Task: estimate the r²SCAN result for an O vacancy near the interface of amorphous La2O3 on amorphous HfO2 (5.8 Å into the amorphous La2O3 from interface 2, at a site bonded to 4 La) (remark: one site in one model; a lower electronic state wasn't relaxed; includes a wider rearrangement of the stack; not converged with the cell's size; a lower structure may be missing; the same calculation in HSE06 missed its lab check).
Answer: effective correlation energy U_eff at charge state +1 0.46 eV

Q: What does r²SCAN give for extra O atom at an interstitial site near the amorphous HfO2/amorphous InGa3Zn2O8 interface (a-HfO2 side, 3.1 Å from interface 1, nearest neighbors 1 Hf and 2 O (q = +2), 4 Hf (q = -2)) (remark: one site in one model; the defect moves or rebonds away from this site; its depth differs with its charge; the same calculation in HSE06 missed its lab check)?
A: The effective correlation energy U_eff at charge state +1 is 0.33 eV.

Task: estimate the HSE result for N on O's site near the interface of amorphous HfO2 on amorphous InGaZn4O7 (4.0 Å into the amorphous InGaZn4O7 from interface 2, at a site bonded to 1 Ga + 2 Zn) (remark: one site in one model; not converged with the cell's size; this method missed its lab check).
Answer: effective correlation energy U_eff at charge state +2 1.23 eV, effective correlation energy U_eff at charge state +1 -0.33 eV and effective correlation energy U_eff at charge state 0 0.24 eV

Q: What does r²SCAN give for near-interfacial V_O in an amorphous La2O3/SiO2 bilayer, both layers amorphous (distance to interface 1 = 6.1 Å, in a-La2O3, La coordination number 4) (remark: one site in one model; a lower electronic state wasn't relaxed; a nearby site is lower; a lower state of another sort isn't counted; includes a wider rearrangement of the stack; not converged with the cell's size; a lower structure may be missing; the same calculation in HSE06 missed its lab check)?
A: The effective correlation energy U_eff at charge state +1 is 0.63 eV.

Q: What does TASK give for a Si vacancy near the interface of HfO2/SiO2 on Si(110) (2.8 Å into the Si from interface 1, the upper (110) face of Si against SiO2, at a site bonded to 4 Si) (remark: one site in one model; includes a wider rearrangement of the stack; not converged with the cell's size; the same calculation in HSE06 missed its lab check)?
A: The effective correlation energy U_eff at charge state +1 is -0.64 eV.

Task: estimate the r²SCAN result for an O vacancy near the SiO2/Al0.25Ga0.75N interface, polar faces of Al0.25Ga0.75N (SiO2/Al0.25Ga0.75N interface #2 (N-polar, (000-1)), 4.7 Å on the amorphous SiO2 side, bonded to 2 Si) (remark: one site in one model; its rebonding leaves an atom further out short of a bond; the same calculation in HSE06 missed its lab check).
Answer: effective correlation energy U_eff at charge state +1 -1.42 eV

Task: estimate the TASK result for an O vacancy near the interface of Hf0.5Zr0.5O2/SiO2 on Si(001) (1.3 Å into the amorphous SiO2 from interface 4, the lower (001) face of Si against SiO2, at a site bonded to 2 Si) (remark: one site in one model; the same calculation in HSE06 missed its lab check).
Answer: effective correlation energy U_eff at charge state +1 -1.17 eV

Q: What does r²SCAN give for near-interfacial V_O in an amorphous Al2O3/SiO2 bilayer, both layers amorphous (distance to interface 1 = 4.7 Å, in a-SiO2, Si coordination number 2) (remark: one site in one model; the carrier is trapped on other atoms nearby; its rebonding leaves an atom further out short of a bond; the same calculation in HSE06 missed its lab check)?
A: The effective correlation energy U_eff at charge state +1 is -1.76 eV.

Q: What does HSE give for an N vacancy near the heterointerface of Al0.5Ga0.5N grown pseudomorphically on GaN(0001) (N-polar (000-1) GaN/Al0.5Ga0.5N interface 2, 1.5 Å into the Al0.5Ga0.5N, site with 2 Al and 2 Ga bonds) (remark: one site in one model; this method missed its lab check)?
A: The effective correlation energy U_eff at charge state +2 is -0.10 eV, the effective correlation energy U_eff at charge state +1 is 2.81 eV and the effective correlation energy U_eff at charge state 0 is 0.24 eV.

Q: What does HISS give for an In vacancy near the heterointerface of In0.5Ga0.5As grown pseudomorphically on InP(001) (InP side of interface 1, d = 0.8 Å, NN = 2 As + 2 P) (remark: one site in one model; the defect moves or rebonds away from this site; not converged with the cell's size; the same calculation in HSE06 missed its lab check)?
A: The effective correlation energy U_eff at charge state +2 is -0.56 eV and the effective correlation energy U_eff at charge state +1 is 1.13 eV.

Q: What does HISS give for interstitial H near the interface of SiO2 on relaxed Si0.25Ge0.75(001) (site 8.6 Å into the Si0.25Ge0.75 layer from interface 1, +1 charge state bonded to 1 Ge + 1 Si, -1 charge state bonded to 1 Si) (remark: one site in one model; the same calculation in HSE06 missed its lab check)?
A: The effective correlation energy U_eff at charge state 0 is -0.52 eV.

Q: What does HISS give for the oxygen interstitial (O_i) in the vicinity of the SiO2–4H-SiC(1-100) interface (d = 0.1 Å from interface 2 into a-SiO2, bonding: 3 Si (q = +2), 2 Si (q = -2)) (remark: one site in one model; includes a wider rearrangement of the stack; the defect moves or rebonds away from this site; its depth differs with its charge; the same calculation in HSE06 missed its lab check)?
A: The effective correlation energy U_eff at charge state +1 is 0.41 eV.

Task: estimate the HSE result for extra O atom at an interstitial site near the amorphous HfO2/amorphous SiO2 interface (site in a-HfO2 at 3.4 Å from interface no. 2, bound to 2 O in the +2 state and to 4 Hf in the -2 state) (remark: one site in one model; includes a wider rearrangement of the stack; the defect moves or rebonds away from this site; this method missed its lab check).
Answer: effective correlation energy U_eff at charge state -1 -1.08 eV

Q: What does r²SCAN give for C_Si near the 4H-SiC(0001)/Al2O3 interface (Al2O3 on carbon-face (000-1) 4H-SiC, site in the SiC 0.6 Å away from interface 2, with 4 nearest-neighbour C) (remark: one site in one model; includes a wider rearrangement of the stack; not converged with the cell's size; the same calculation in HSE06 missed its lab check)?
A: The effective correlation energy U_eff at charge state -1 is 1.86 eV.

Q: What does HISS give for In_Si defect near the interface between amorphous SiO2 and the amorphous InGaZnO4 beneath it (distance to interface 1 = 1.4 Å, in a-SiO2, O coordination number 4) (remark: one site in one model; the same calculation in HSE06 missed its lab check)?
A: The effective correlation energy U_eff at charge state 0 is 0.28 eV.

Task: estimate the r²SCAN result for extra O atom at an interstitial site near the amorphous Al2O3/amorphous InGa3Zn2O8 interface (host a-InGa3Zn2O8, depth from interface 2: 6.9 Å, bonded neighbors: 2 O at q = +2, 1 Ga and 2 In at q = -2) (remark: one site in one model; the same calculation in HSE06 missed its lab check).
Answer: effective correlation energy U_eff at charge state +1 0.50 eV

Q: What does HSE give for one N atom replacing one O atom in amorphous In-Ga oxide (In:Ga atomic ratio 1:5) (at the position of a host O atom formerly bound to Ga (1.84 Å), Ga (1.91 Å) and Ga (1.95 Å)) (remark: a learned potential made the glass; not checked against measurements, and a related check on crystals missed; a single hole may be bound too weakly; one site in one model)?
A: The effective two-electron correlation energy (U_eff) is 0.03 eV.

Q: What does TASK give for interstitial oxygen close to the interface between HfO2 and GaN(0001) (3.3 Å into the GaN from interface 1, the Ga face, (0001), of GaN against HfO2, bonded to 4 Ga at charge +2, bonded to 2 Ga + 1 N at charge 0) (remark: one site in one model; includes a wider rearrangement of the stack; the defect moves or rebonds away from this site; the same calculation in HSE06 missed its lab check)?
A: The effective correlation energy U_eff at charge state +1 is -0.09 eV.

Task: estimate the TASK result for near-interface N vacancy in Si3N4/GaN(1-100) (distance to interface 2 = 3.5 Å, in a-Si3N4, Si coordination number 3) (remark: one site in one model; the defect moves or rebonds away from this site; the same calculation in HSE06 missed its lab check).
Answer: effective correlation energy U_eff at charge state 0 -0.88 eV

Task: estimate the r²SCAN result for extra O atom at an interstitial site near the amorphous ZrO2/amorphous Al2O3 interface (in a-Al2O3 0.2 Å from interface 2, nearest neighbours 1 Al + 1 O + 2 Zr when q = 0, 1 Al + 2 Zr when q = -2) (remark: one site in one model; not converged with the cell's size; the same calculation in HSE06 missed its lab check).
Answer: effective correlation energy U_eff at charge state -1 -0.28 eV

Task: estimate the TASK result for V_Ga near the Al2SiO5/(0001)-oriented GaN interface (GaN (0001) Ga-face against Al2SiO5, interface 1, 3.5 Å into GaN, site bonded to 4 N) (remark: one site in one model; the same calculation in HSE06 missed its lab check).
Answer: effective correlation energy U_eff at charge state -1 0.38 eV and effective correlation energy U_eff at charge state -2 0.56 eV

Task: estimate the HSE result for Cu on Si's site near the interface of pseudomorphic Si0.75Ge0.25 on Si(001) (2.0 Å into the Si from interface 1, at a site bonded to 4 Si) (remark: one site in one model).
Answer: effective correlation energy U_eff at charge state 0 0.33 eV, effective correlation energy U_eff at charge state -1 0.46 eV and effective correlation energy U_eff at charge state -2 0.39 eV

Task: estimate the TASK result for a missing Si atom close to the Si2N2O/Si(001) heterointerface (9.0 Å into the Si from interface 2, at a site bonded to 4 Si) (remark: one site in one model; a nearby site is lower; a lower state of another sort isn't counted; a broken-symmetry spin state; the same calculation in HSE06 missed its lab check).
Answer: effective correlation energy U_eff at charge state +1 0.18 eV

Q: What does HISS give for a regular O atom (as a self-trapping site) near the interface of amorphous HfO2 on amorphous In3GaZn2O8 (at a depth of 1.3 Å in amorphous In3GaZn2O8 from interface 1, with 1 Hf and 2 In nearest neighbors) (remark: one site in one model; the same calculation in HSE06 missed its lab check)?
A: The effective correlation energy U_eff at charge state +1 is -0.68 eV.

Q: What does r²SCAN give for near-interfacial V_O in an amorphous HfO2/Al2O3 bilayer, both layers amorphous (distance to interface 1 = 3.0 Å, in a-HfO2, Hf coordination number 3) (remark: one site in one model; not converged with the cell's size; a lower structure may be missing; the same calculation in HSE06 missed its lab check)?
A: The effective correlation energy U_eff at charge state +1 is -0.16 eV.

Task: estimate the HSE result for a missing Si atom close to the SiO2/Si(111) heterointerface (4.7 Å into the Si from interface 2, at a site bonded to 4 Si) (remark: one site in one model; this method missed its lab check).
Answer: effective correlation energy U_eff at charge state 0 0.95 eV and effective correlation energy U_eff at charge state -1 0.48 eV

Q: What does HSE06 (relaxed in HSE06) give for O interstitial in an amorphous Ga-Zn mixed oxide (Ga:Zn = 1:1 by moles of metal) (at a site where it rests at charge 0 as a peroxide ion, with O bonded to Zn at 1.96 Å, Zn at 2.07 Å, and O bonded to Zn at 2.03 Å, Zn at 2.16 Å, Zn at 2.19 Å, Zn at 2.42 Å) (remark: a learned potential made the glass; not checked against measurements, and a related check on crystals missed; one site in one model; may include the glass's own relaxation; a lower form of another sort isn't counted)?
A: The effective two-electron correlation energy (U_eff) is -0.81 eV.

Q: What does HISS give for near-interfacial V_O in an amorphous ZrO2/SiO2 bilayer, both layers amorphous (distance to interface 2 = 4.0 Å, in a-ZrO2, Zr coordination number 3) (remark: one site in one model; the same calculation in HSE06 missed its lab check)?
A: The effective correlation energy U_eff at charge state 0 is 1.33 eV.

Task: estimate the HISS result for interstitial H close to the interface of HfO2 on the In-terminated (001) surface of InP (6.2 Å into the InP from interface 2, the lower cation-terminated (001) face of InP against HfO2, bonded to 1 P at charge +1, bonded to 1 In at charge -1) (remark: one site in one model; its depth differs with its charge; the same calculation in HSE06 missed its lab check).
Answer: effective correlation energy U_eff at charge state 0 -0.84 eV

Task: estimate the HSE06 (relaxed in HSE06) result for O_i in a-In-Ga-Zn-O (In:Ga:Zn = 1:3:6) (at a site where it relaxes in charge state 0 to a peroxide ion, with O–Zn bonds of 1.92, 1.95 and 2.24 Å on one O and 1.98 and 2.10 Å on the other) (remark: a learned potential made the glass; not checked against measurements, and a related check on crystals missed; one site in one model; includes a lasting rearrangement of the glass).
Answer: effective two-electron correlation energy (U_eff) 0.17 eV

Q: What does TASK give for interstitial O near the interface of SiO2 on Si0.75Ge0.25(110) strained to Si (3.3 Å into the amorphous SiO2 from interface 1, bonded to 2 Si at charge 0, bonded to 2 Si at charge -2) (remark: one site in one model; its rebonding leaves an atom further out short of a bond; not converged with the cell's size; the same calculation in HSE06 missed its lab check)?
A: The effective correlation energy U_eff at charge state -1 is 0.63 eV.

Q: What does TASK give for interstitial Si near the interface of Si4O5N2 on Si(001) (d = 0.3 Å into a-Si4O5N2 (interface 1), coordination 1 N + 3 Si for charge +2 and 1 O + 2 Si for charge -2) (remark: one site in one model; includes a wider rearrangement of the stack; the defect moves or rebonds away from this site; not converged with the cell's size; a charge may be bound only by the small cell; the same calculation in HSE06 missed its lab check)?
A: The effective correlation energy U_eff at charge state 0 is 3.66 eV.